DFT results

Formula; Space group; System; Functional; Result
BiVTe4; P2/m; -; PBEsol; volume per atom 28.6 A^3/atom
TiTaMo6; P4/mmm; under 3 GPa pressure; LDA; computed bandgap 0.00 eV
CoAg; Cmmm; -; LDA; "density of states within about 0.2 eV of the Fermi energy 1.268 states/eV per atom; mean magnitude of the group velocity on the Fermi surface 2.931 10⁵ m/s; spin polarization around the Fermi energy -76.15 %; maximum spin magnetic moment on a single atom 1.678 μB"
PdNiSi2; P21; -1% biaxial strain in the (010) plane; PBE; "length of lattice vector a 4.486 angstrom; cell parameter along the b axis 5.002 angstrom; c-axis length 4.654 angstrom; mass density 7.042 g/cm^3; mean nearest-neighbour distance 2.416 angstrom; minimum distance from Pd to its nearest neighbors 2.435 angstrom"
TaNbC2; P4/mmm; -; r2SCAN; volume per atom 11.2 A^3/atom
EuNdRh2Zn2; Pnma; -; PBE+U; "length of lattice vector a 7.123 angstrom; cell parameter along the b axis 4.175 angstrom; c-axis length 16.61 angstrom"
AuAg2PdIn; R3m; -1.2% biaxial strain in the (0001) plane; r2SCAN; "density of states within about 0.2 eV of the Fermi energy 0.290 states/eV per atom; E(ε) − E(0) 1.495 meV atom⁻¹; average in-plane stress (σxx + σyy)/2 (tensile > 0) -1.220 GPa"
Au3In2Sn; C2/m; -; PBE; volume per atom 23.0 A^3/atom